Simulation summary

r²SCAN gives Cu2NiS3 (Cc) a plasma frequency of 2.34 eV, a rms Fermi velocity of 2.36 ×10⁵ m/s, a resistivity times mean free path of 22.9 ×10⁻¹⁶ Ω m², a lowest plasma frequency of 2.28 eV, a highest plasma frequency of 2.41 eV and a resistivity times mean free path along best axis of 21.4 ×10⁻¹⁶ Ω m².
r²SCAN predicts that half-Heusler MgAuSn (F-43m) has a plasma frequency of 6.90 eV, a rms Fermi velocity of 11.0 ×10⁵ m/s and a resistivity times mean free path of 11.9 ×10⁻¹⁶ Ω m².
r²SCAN predicts that Hf2TaInC2 (P63/mmc) has a plasma frequency of 3.71 eV, a rms Fermi velocity of 5.94 ×10⁵ m/s, a resistivity times mean free path of 22.1 ×10⁻¹⁶ Ω m², a lowest plasma frequency of 2.90 eV, a highest plasma frequency of 4.06 eV and a resistivity times mean free path along best axis of 18.6 ×10⁻¹⁶ Ω m².
r²SCAN predicts that Ti5Si2Sb2 (Cmce) has a plasma frequency of 1.75 eV, a rms Fermi velocity of 1.83 ×10⁵ m/s, a resistivity times mean free path of 32.4 ×10⁻¹⁶ Ω m², a lowest plasma frequency of 1.64 eV, a highest plasma frequency of 1.81 eV and a resistivity times mean free path along best axis of 29.5 ×10⁻¹⁶ Ω m².
r²SCAN predicts that Hf4FeSi (P4/mcc) has a plasma frequency of 2.54 eV, a rms Fermi velocity of 2.91 ×10⁵ m/s, a resistivity times mean free path of 25.6 ×10⁻¹⁶ Ω m², a lowest plasma frequency of 1.96 eV, a highest plasma frequency of 3.41 eV and a resistivity times mean free path along best axis of 16.2 ×10⁻¹⁶ Ω m².
r²SCAN gives ZrMnNi6 (P4/mmm) a plasma frequency of 3.46 eV, a rms Fermi velocity of 3.29 ×10⁵ m/s, a resistivity times mean free path of 17.3 ×10⁻¹⁶ Ω m², a lowest plasma frequency of 2.24 eV, a highest plasma frequency of 3.93 eV and a resistivity times mean free path along best axis of 14.1 ×10⁻¹⁶ Ω m².
r²SCAN gives SrEuZrTiO6 (F-43m) a plasma frequency of 0.32 eV, a rms Fermi velocity of 1.21 ×10⁵ m/s, a resistivity times mean free path of 853 ×10⁻¹⁶ Ω m² and a spin polarisation of current of 96 %.
r²SCAN gives HfCo2Cu (P4/mmm) a plasma frequency of 3.43 eV, a rms Fermi velocity of 3.83 ×10⁵ m/s, a resistivity times mean free path of 18.3 ×10⁻¹⁶ Ω m², a lowest plasma frequency of 2.93 eV, a highest plasma frequency of 3.65 eV and a resistivity times mean free path along best axis of 16.1 ×10⁻¹⁶ Ω m².
r²SCAN gives Pd3Ga (P4/mbm) a plasma frequency of 4.53 eV, a rms Fermi velocity of 5.16 ×10⁵ m/s, a resistivity times mean free path of 13.2 ×10⁻¹⁶ Ω m², a lowest plasma frequency of 4.46 eV, a highest plasma frequency of 4.68 eV and a resistivity times mean free path along best axis of 12.7 ×10⁻¹⁶ Ω m².
r²SCAN gives LaRh2Ir (R-3m) a plasma frequency of 3.15 eV, a rms Fermi velocity of 2.85 ×10⁵ m/s, a resistivity times mean free path of 15.2 ×10⁻¹⁶ Ω m², a lowest plasma frequency of 2.97 eV, a highest plasma frequency of 3.24 eV and a resistivity times mean free path along best axis of 14.5 ×10⁻¹⁶ Ω m².
r²SCAN predicts that CrNi5Pt6 (Immm) has a plasma frequency of 5.55 eV, a rms Fermi velocity of 3.84 ×10⁵ m/s, a resistivity times mean free path of 7.45 ×10⁻¹⁶ Ω m², a lowest plasma frequency of 5.46 eV, a highest plasma frequency of 5.62 eV and a resistivity times mean free path along best axis of 7.44 ×10⁻¹⁶ Ω m².
r²SCAN predicts that Heusler Co2NbAl (Fm-3m) has a plasma frequency of 3.03 eV, a rms Fermi velocity of 4.75 ×10⁵ m/s, a resistivity times mean free path of 25.9 ×10⁻¹⁶ Ω m² and a spin polarisation of current of 100 %.